| compound | space group | theory | calculated energy gap [eV] |
|---|---|---|---|
| Cs3NiO6 | C2/c | r²SCAN+U | 0.8 |
| K2TlBiCl6 | Fm-3m | HSE06 | 2.4 |